Simulation summary

We ran r2SCAN on solute Cu atoms in Ag [#225] (remark: this method missed its lab check on differences between solutes) and found that its Q_vac (equilibrium, from the most stable site) is 1.44 eV.
When solute K atoms in Cu [#225] is calculated with RPBE on r2SCAN geometries (remark: the same calculation in r2SCAN missed its lab check on differences between solutes), the Q_vac (equilibrium, from the most stable site) is 1.00 eV.